Simulation summary

Q: What does HSE06 on r2SCAN geometries give for S_Te at the Cd core of the 30° Shockley partial dislocation in cadmium telluride in F-43m (Burgers vector 1/6⟨112⟩, line along ⟨110⟩, glide plane (111), core structure: glide set, unreconstructed, one defect per 18.5 Å of line) (remark: the same calculation in r2SCAN missed its lab check in Si)?
A: The defect–dislocation interaction energy, attraction counted as positive, Fermi energy 0.38 eV above the valence band edge is 0.14 eV and the defect–dislocation interaction energy, attraction counted as positive, Fermi energy 1.46 eV above the valence band edge is 0.14 eV.

Q: What does DD-PBE0 on HSE06 geometries give for Ta on Hf's site next to interstitial O in HfZrO4 in Pc (polar orthorhombic phase, Hf and Zr in alternate (001) planes, charge -2, spin 1/2, about C1 symmetry, nucleus: Zr with 7 O at 2.03 to 2.30 Å, 3.42 Å from the atom with the most spin) (remark: hardly checked against measurements for such a metal; the isotropic part is numerically unsure by about 3 MHz; the isotropic part lacks core polarization)?
A: The ⁹¹Zr Fermi contact term A_iso is -3.75 MHz.

Q: What does rev-vdW-DF2 give for cyclo-[CH2CH2CH2CHCH] on Al-terminated Ni2Al3(10-11) (remark: this method missed its lab check on binding energies)?
A: The Gibbs adsorption energy within the harmonic approximation at 200 °C and 10 Pa is -0.32 eV, the Gibbs adsorption energy within the harmonic approximation at 300 °C and 10 Pa is -0.04 eV and the Gibbs adsorption energy within the harmonic approximation at 400 °C and 10 Pa is 0.23 eV.

Q: What does r2SCAN meta-GGA give for a defect pair of a lutetium-for-hafnium substitution and a niobium-for-hafnium substitution in baddeleyite-type hafnium oxide (in the q = 0 charge state) (remark: such values missed their lab check)?
A: The initial-state O 1s core-level shift (CLS, binding-energy scale) from pristine bulk for one atom in the shell 2.9 Å from the defect center, higher in value of the shell's 2 site classes is 0.09 eV, the defect-induced change in the 1s binding energy of one oxygen atom 3.0 Å from the center of the defect (initial-state model, relative to the perfect crystal) is 0.31 eV, the defect-induced change in the 1s binding energy of one oxygen atom 3.3 Å from the center of the defect (initial-state model, relative to the perfect crystal) is -0.26 eV, the defect-induced change in the 1s binding energy of one oxygen atom 3.7 Å from the center of the defect (initial-state model, relative to the perfect crystal) is 0.23 eV, the defect-induced change in the 1s binding energy of one oxygen atom 3.8 Å from the center of the defect (initial-state model, relative to the perfect crystal) is -0.22 eV and the defect-induced change in the 1s binding energy of one oxygen atom 4.0 Å from the center of the defect (initial-state model, relative to the perfect crystal) is 0.33 eV.

Task: estimate the r2SCAN+rVV10 with spin–orbit coupling result for the Ca adatom defect in free-standing monolayer WSe2 (2H phase) (remark: such values missed their lab check).
Answer: (2+/+) level relative to the valence band maximum -0.13 eV, (2+/+) level's depth below the conduction band minimum 1.54 eV, ε(+2/+1) − E_vac -5.22 eV, (+/0) level relative to the valence band maximum 0.96 eV, (+/0) level's depth below the conduction band minimum 0.45 eV and ε(+1/0) − E_vac -4.13 eV

Q: What does harmonic transition-state theory on rev-vdW-DF2 give for the reaction MoH2Cp2* → MoH2(cyclo[CCHCHCHCH])(Cp)* + H* on Mo/Si-terminated tetragonal MoSi2(110) (remark: this method missed its lab check on barriers)?
A: The log10 k_fwd (s⁻¹) at 200 °C is 9.7, the log10 k_fwd (s⁻¹) at 300 °C is 10.2, the log10 k_fwd (s⁻¹) at 400 °C is 10.6 and the log10 of the reaction probability per gas-surface collision at 300 °C is 0.0.

Q: What does r2SCAN meta-GGA give for a defect pair of a silicon-for-zirconium substitution and a silicon-for-zirconium substitution in m-zirconia (charge 0, C1 symmetry, atom: the defect's Si with the longer distance to its nearest O, with 6 O as neighbours)?
A: The on-site IFC along the stiffest principal axis (rest of the lattice fixed) is 24.6 eV/Å², the middle eigenvalue of the on-site force-constant matrix with all other atoms held fixed is 22.0 eV/Å² and the self-force constant along the softest principal axis with the rest of the lattice frozen is 16.3 eV/Å².

Q: What does rev-vdW-DF2//r2SCAN+rVV10 give for the ligand transfer F* + SOCl2 → Cl* + SOFCl, which hands Cl to a top Zr atom (originally bonded to 6 F) on β-ZrF4(-111) slab (in-plane supercell area: 1.80 nm2) (remark: not checked against measurements)?
A: The adsorption energy of the reactant in the initial state, negative when bound is -0.50 eV, the overall reaction energy, separated reactants to separated products is 0.53 eV, the energy of reaction from the isolated reactants to the adsorbed products, without desorption is 0.84 eV and the energy of the separated products relative to the separated reactants, in the most stable surface configuration found is 0.31 eV.

Task: estimate the r2SCAN meta-GGA result for an O atom (bonded to 3 Ga; 3.93 Å from the defect) at interstitial H (charge -1; as a hydroxyl; nearest metals Ga at 2.5 Å, Zn at 2.5 Å, Ga at 2.5 Å, Ga at 2.5 Å and Ga at 2.7 Å) in amorphous 1:4:1 indium-gallium-zinc oxide (remark: such values missed their lab check; a learned potential made the glass; metals trap two of the electrons, and in HSE06 such forms are almost never as stable as charge +1; includes a lasting rearrangement of the glass).
Answer: ¹⁷O C_Q 5.24 MHz and electric field gradient asymmetry parameter 0.37

Task: estimate the ωB97M-V//r2SCAN+rVV10 result for the ligand transfer F* + SiCl4 → Cl* + SiFCl3, which hands Cl to a top Al atom (originally bonded to 2 O and 2 F; already with 1 Cl in place of as many F) on F-terminated α-Al2O3(0001) (10.2 F/nm²) (in-plane supercell area: 1.37 nm2) (remark: not checked against measurements; other bonds change too; the product has a lower form; the starting surface has a lower form).
Answer: overall reaction energy, separated reactants to separated products 2.08 eV and reaction energy of the product desorption step 1.77 eV

Q: What does r2SCAN+rVV10 give for TaOClI monolayer, NbOI2 structure type, alternately Cl- and I-bridged, dimerized across Cl (paraelectric phase, on the ferroelectric lattice) (remark: not checked against measurements; it has no polar well)?
A: The relative energy (polar phase set to zero) is 0.0 meV per 8-atom cell.

Q: What does LAK on r2SCAN geometries give for Zn2SnO4 (P4122) with 3.12% of the O sites occupied by Cl (1.5×10²¹ cm⁻³) (neutral charge state, periodic dopant images, 3 Zn and 1 Sn nearest neighbours, cell held at the pristine r2SCAN lattice, site symmetry 1, SOC neglected) (remark: the same calculation in HSE06 missed its lab check)?
A: The Drude effective mass in the c direction of the dopant-free host with the same number of electrons in rigid bands is 0.460 m₀ and the optical effective mass perpendicular to the c axis (undoped host, rigid bands, same electron concentration) is 0.470 m₀.

Task: estimate the optB88-vdW//rev-vdW-DF2 result for the reaction SiHCl3* → SiHCl2* + Cl* on Si-terminated NbSi2(10-12) precovered with 9.1 Cl per nm² (1.53 nm² cell) (remark: the same calculation in rev-vdW-DF2 missed its lab check on clean surfaces' barriers; the surface itself rearranges; the layer rearranges into a lower form than its reference; an adsorbed state may be short-lived; the layer has a lower arrangement that the search missed; counts from the reactant's rearranged layer; the top may be too high, as its layer is in a higher form than the reactant's; the search may have missed a lower arrangement of the layer; may include a further rebuilding of the surface).
Answer: reaction barrier measured from the adsorbed reactant 2.21 eV

Q: What does LAK on r2SCAN geometries give for ZnO (P63mc) with Bi on 1.39% of the Zn sites (5.9×10²⁰ cm⁻³) (periodic array of neutral dopants, at the undoped r2SCAN lattice, no spin-orbit coupling) (remark: not checked against measurements; one dopant per cell can't show mixed charge states)?
A: The number of conduction electrons per impurity atom is 1.

Task: estimate the r2SCAN meta-GGA result for a defect pair of a phosphorus-for-silicon substitution and a titanium-for-hafnium substitution in zircon-type hafnium silicate (charge 0, C2v symmetry, atom: the defect's P, with 4 O as neighbours).
Answer: ω_E (stiffest axis, all other atoms clamped) 787 cm-1, single-atom vibrational frequency along the axis of intermediate stiffness with all other atoms frozen 768 cm-1 and single-atom vibrational frequency in the softest direction with all other atoms frozen 670 cm-1

Task: estimate the r2SCAN meta-GGA result for P_W in a-W64B20N16 (averaged over sites) (remark: not checked against measurements; a learned potential made the glass; some hops don't start from their lowest state; sites were chosen for an easy hop of the host's atom).
Answer: jump barrier into an adjacent tungsten vacancy 0.43 eV

Q: What does PBEsol on rescaled r2SCAN geometries give for one additional Br atom incorporated in an amorphous Ti35Si22N43 matrix (in one cell, at the highest saddle of the easiest endless path, with nearby atoms Ti 2.40, Ti 2.42, Ti 2.44, N 2.57, Ti 2.59, N 2.71, Ti 2.74 Å away, without zero-point energy) (remark: not checked against measurements; a saddle's energy may be too low, if the glass itself settled; for H in metallic glasses such barriers are mostly above the measured ones; a learned potential made the glass)?
A: The activation energy for permeation per atom relative to Br2 gas is 4.25 eV.

Q: What does ωB97M-V/SMD//B3LYP-D4 give for the aqueous AlCl2(H2O)-OAl(OH)2(H2O) + HF reaction (Al–O cleavage, Al2O3 cluster model) (explicit solvation by 3 further H2O, 1 mol dm⁻³ etchant, mechanism in which the metal first coordinates the new ligand) (remark: this method missed its lab check; the metal has fewer neighbors than in many solids, so may react far more easily than its film; the metal may hold too few waters; ωB97M-V's barriers on metals are below measured ones; forms with a further bridge, which can be much lower, were left out)?
A: The gas-phase electronic contribution to the activation free energy at 25 °C is 76.7 kJ mol⁻¹, the continuum solvation term of the activation Gibbs energy ΔG‡ at 25 °C is -55.6 kJ mol⁻¹, the zero-point correction to the Gibbs free energy barrier at 25 °C is 10.6 kJ mol⁻¹, the thermal enthalpy contribution to the Gibbs free energy of activation at 25 °C is -3.2 kJ mol⁻¹ and the entropy term (-TΔS) of the free energy barrier at 25 °C is 9.5 kJ mol⁻¹.

Task: estimate the rev-vdW-DF2//r2SCAN+rVV10 result for the reaction NiCl2(py)* + pyridine(g) → NiCl2(py)2* (py = pyridine) at a top Ni atom (originally bonded to 5 O) on (100)-oriented NiO with a clean surface (in-plane supercell area: 1.38 nm2) (remark: not checked against measurements).
Answer: reaction energy of ligand uptake -0.68 eV

Q: What does DD-PBE0 on HSE06 geometries give for Re on Ga's site in wurtzite GaN in P63mc (charge +1, spin 1/2, about Cs symmetry)?
A: The N↑ − N↓ summed over all Ga atoms is 0.08 electrons, the N↑ − N↓ summed over all N atoms is 0.19 electrons and the N↑ − N↓ summed over all Re atoms is 0.72 electrons.

Task: estimate the G0W0@ωB97X-D3(BJ)//ωB97X-D3(BJ) result for gaseous IrF6 (name: iridium hexafluoride) (remark: not checked against measurements).
Answer: ionization energy of occupied level 7, counted from the highest, degenerate levels grouped 18.8 eV, ionization energy of occupied level 8, counted from the highest, degenerate levels grouped 19.0 eV, ionization energy of occupied level 9, counted from the highest, degenerate levels grouped 20.1 eV, ionization energy of occupied level 10, counted from the highest, degenerate levels grouped 20.3 eV, ionization energy of occupied level 11, counted from the highest, degenerate levels grouped 20.6 eV and ionization energy of occupied level 12, counted from the highest, degenerate levels grouped 37.5 eV

Task: estimate the HSE06 on r2SCAN geometries result for Be_i in CDO (SiCOH), CH3/Si = 2/3 (ensemble mean over amorphous models, lowest-energy site in each) (remark: not checked against measurements; the glass is a bond-switching model).
Answer: (2+/0) level relative to the valence band maximum 3.44 eV

Q: What does HSE06 ΔSCF on r2SCAN geometries give for an O atom (neighbours Ga at 1.84 Å (which has 4 O), In at 2.11 Å (5 O), In at 2.17 Å (5 O); 2.37 Å from the defect) at an O vacancy holding one H (charge +1; as H on metal; the missing O was bonded to 1 In, 1 Ga and 2 Zn; nearest metals Zn at 1.8 Å, Zn at 1.9 Å, In at 2.2 Å, Ga at 2.3 Å and Zn at 3.4 Å) in amorphous 2:1:3 indium-gallium-zinc oxide (remark: not checked against measurements; a learned potential made the glass; without the cell's charged background, about 0.2 eV higher per unit of positive charge)?
A: The O 1s BE shift vs. mean O BE of the defect-free film is 0.38 eV.

Q: What does ωB97M-V/C-PCM//B3LYP-D4 give for the aqueous cleavage of the Si-O bond of Si(OH)F2-OSiH3 (a cluster model of SiO2) by OH⁻ (4 further explicit waters, etchant at 1 mol/L, associative path) (remark: this method missed its lab check; in ωB97M-V/SMD it lies below a neighboring minimum, so is no barrier from that side)?
A: The Gibbs energy ΔG at 25 °C of transition state 2 (2 hydrogen transfers) referenced to infinitely separated reactants is 4.5 kJ mol⁻¹.

Q: What does HISS give for a manganese-for-yttrium substitution in cubic yttrium oxide (Y site with 6 O ligands, mean bond length 2.28 Å, net spin moment 3 μB when the charge is +1 and 4 μB when it is 0) (remark: this method missed its lab check)?
A: The (+/0) level relative to the valence band maximum is 2.11 eV and the (+/0) level's depth below the conduction band minimum is 4.31 eV.

Task: estimate the rev-vdW-DF2//r2SCAN+rVV10 result for ZrCl4 adsorbed on InP(100)-(2×2), ending in P dimers with one H each (coverage 0.72 per nm², intact) (remark: not checked against measurements).
Answer: binding energy to the surface (negative if bound) -1.09 eV

Task: estimate the r2SCAN meta-GGA result for a defect pair of aluminum on a lattice site and germanium on a lattice site in cubic diamond (carbon) (lowest-energy structure taken separately for each charge).
Answer: relaxation volume of the defect with charge +1, electron chemical potential at the VBM 17.8 Å³, relaxation volume in charge state +1 with the Fermi level at the conduction band minimum 18.6 Å³, rate of change of the formation energy with equibiaxial tensile strain in (001), charge +1, Fermi level at the top of the valence band -893 meV/%, dE_f/dε for uniaxial stress ∥ [110] (ε > 0 in tension, q = +1, E_F = E_VBM, min. over orientations) -591 meV/% and maximum strain derivative of the defect formation energy over orientations, uniaxial tension along [110], charge state +1, Fermi level at the VBM -290 meV/%

Q: What does B2GP-PLYP-D3(BJ)//ωB97X-D3(BJ) give for the gas-phase ion-pair formation e⁻ + Y(OEt)3 → Y(OEt)2⁺ + OEt⁻ + e⁻ (remark: not checked against measurements)?
A: The thermochemical threshold at 0 K is 8.50 eV.

Task: estimate the rev-vdW-DF2 result for the band of the bend of OH bonded to Hf and Si (mixed with the Si-O stretch of OH bonded to Si; one mode per cell) at the reacting site before the step O-Hf(OMe)3* + H2S → O-Hf(OMe)2(SH)* + MeOH (earlier: Hf(OMe)4 monomer binds at O-H and loses OMe as MeOH) on α-cristobalite SiO2(101) with a single-silanol density of 4.9 nm⁻² (slab model with a cell area of 1.6 nm²) (remark: such values missed their lab check in r2SCAN+rVV10).
Answer: ω_harm 940 cm-1

Task: estimate the DFT (PBEsol) result for one additional O atom incorporated in an amorphous VN matrix (begun with parallel moments, in one cell, at the highest saddle of the easiest endless path, with nearby atoms V 1.85, V 1.94, V 1.98, V 2.13, V 2.17 Å away) (remark: a learned potential made the glass).
Answer: lowest of three O normal-mode frequencies (imaginary), host fixed 62 cm-1, vibrational wavenumber of O in the frozen host (intermediate of three modes) 598 cm-1 and O vibrational frequency (frozen host, highest of three modes) 718 cm-1

Task: estimate the r2SCAN-D4//ωB97X-D3(BJ) result for the reactant complex of the gas-phase abstraction Cu(Me-amd) + O → Cu(CH3NC(CH2)NCH3) + OH (triplet; Me-amd: N,N'-dimethylacetamidinate) (remark: not checked against measurements).
Answer: enthalpy at 298 K with respect to the infinitely separated reactants -324.3 kJ mol⁻¹

Q: What does DFT (PBEsol) give for the band of the antisymmetric Si-N stretch of NH bonded to two Si (the lower in wavenumber of 2 such; one mode per cell) at the reacting site after the step N-H* + Si(nPr)Cl3 → N-Si(nPr)Cl2* + HCl on β-Si3N4(0001) with NH2 and NH coverages of 6.0 and 6.0 nm⁻² (slab model with a cell area of 1.5 nm²) (remark: the product may have lower forms)?
A: The average length of the bonds undergoing the stretching vibration is 1.721 angstrom.